Computed values

Compound & Functional & Electron band mass [m_0] \\
\hline
edgarbaileyite (Hg$_{6}$Si$_{2}$O$_{7}$) & DFT (PBEsol) & 0.44 \\